DFT results

Within PBE0-D3(BJ)//ωB97X-D3(BJ), the gas-phase dissociative ionization e⁻ + TaO(OMe)2 → Ta(OMe)2⁺ + O + 2 e⁻ (remark: not checked against measurements; a ground state's spin is unsure) is found to have a 0 K thermochemical threshold energy of 14.13 eV.

the gas-phase dissociative ionization e⁻ + ZnEt2(NH3) → ZnEt2⁺ + NH3 + 2 e⁻ was studied in r²SCAN-D4//ωB97X-D3(BJ) (remark: not checked against measurements), where its 0 K thermochemical threshold energy equals 8.15 eV.